Calculated properties

magnesium telluride (MgTe) (Pmmn), (010) slab, 21.0 Å thick | BLYP | surface energy σ: 0.19 J/m^2
Al3 Cu1 Ru2(010) surface (Cmmm), 12.5 Å thick | BEEF-vdW | surface energy σ: 2.06 J/m^2
Ir4 Mn1(001) surface (I4/m), 7.6 Å thick | rev-vdW-DF2 (remark: not the ground state; doubtful: it includes the strain energy of another functional's geometry) | surface energy σ: 3.18 J/m^2
WSi2C3 (I-4m2), (100) surface, 7.8 Å film | HSE06 (remark: doubtful: it includes the strain energy of another functional's geometry) | surface energy σ: 1.66 J/m^2
Ba1 Mg2 Si2(100) surface (I4/mmm), 13.8 Å thick | MACE-MPA-0 (machine-learned potential) | surface energy σ: 0.83 J/m^2
As2 B1 Ga2 Sb1(100) surface (Imm2), 3.9 Å thick | PBEsol | surface energy σ: 0.61 J/m^2
Ag1 Al3 Ta2(10-10) surface (P63/mmc), 4.5 Å thick | SevenNet-0 (machine-learned potential) | surface energy σ: 1.53 J/m^2
Fe5CoNi4 (P4/m), (101) surface, 8.9 Å film | HSE06 (remark: doubtful: it includes the strain energy of another functional's geometry) | surface energy σ: 2.28 J/m^2